DFT results

According to r2SCAN, an O atom (bonded to 1 In, 1 Ga and 1 Zn; 2.85 Å from the defect) at an O vacancy holding one H (charge +1; as H on metal; the missing O was bonded to 2 In and 2 Zn; nearest metals Zn at 1.8 Å, Zn at 1.8 Å, In at 2.6 Å, In at 2.7 Å and Ga at 2.8 Å) in a-InGaZnO4 (cooling rate 270 K/ps) (remark: not checked against measurements; a learned potential made the glass; without the cell's charged background, about 0.2 eV higher per unit of positive charge; with the core hole its sign may differ) has an initial-state O 1s binding energy relative to the average for oxygen in the defect-free film of -0.44 eV and a defect-induced initial-state shift in the O 1s binding energy of the same atom of 0.19 eV.